Calculated properties

When the (110) AlGa2Ag3Se6 surface (space group #82) (top layer 3 Se, then Ag3Ga3, from the bulk band edges) is calculated with DFT (r2SCAN), the CBM depth below vacuum is 4.6 eV. We ran hybrid DFT (HSE06) on the (11-22) WPdSrO6 surface (space group #149) (top layer O, then 2 O, from the bulk band edges) and found that its CBM depth below vacuum is 4.5 eV. When the (110) Sn2Ag3Ge3P6 surface (space group #217) (top layer half a plane of Ag, then Ag2Sn2P2, from the bulk band edges) is calculated with hybrid DFT (HSE06), the CBM depth below vacuum is 3.7 eV. We ran DFT (r2SCAN) on the (102) BeNa2GeO4 surface (space group #14) (top layer NaO, then Na, from the bulk band edges) and found that its CBM depth below vacuum is 1.4 eV.